We ran HSE06 on InS₆Y₃ in R3 and found that its theoretical smallest direct gap is 3.078 eV.